Computed values

SnZnAs$_{2}$ [P$\bar{4}$m2, tetragonal], fixed ZnSnP$_{2}$ cell; hybrid DFT (HSE06); calculated smallest direct gap: 1.034 eV [experimental value: unstrained SnZnAs2 (I-42d): band gap 0.73 eV]
CsRbMg2As2 [P4mm]; DD-RSH-CAM; calculated smallest direct gap: 2.006 eV